With HISS, we obtain for Co$_4$Ge$_6$Zr (100) [No. 121] (9.2 Å film) a computed VBM–CBM gap of 0.0 eV.

With HLE17, we obtain for AuCu$_3$NiZr [No. 160] (remark: doubtful: the average over energy may be far from the value at the Fermi level itself, and can even change the other way) a density of states within about 0.4 eV of the Fermi energy of 0.420 states/eV per atom.